Computed values

We ran HSE06 on r2SCAN geometries on an O atom (bonded to 2 In, 1 Ga and 1 Zn at 1.86 to 2.22 Å) in low-density a-InGaZnO4 model with ρ = 5.53 g·cm⁻³ (no defects, quench #3) (remark: such values missed their lab check; a learned potential made the glass) and found that its ¹⁷O quadrupolar coupling constant C_Q is -3.53 MHz.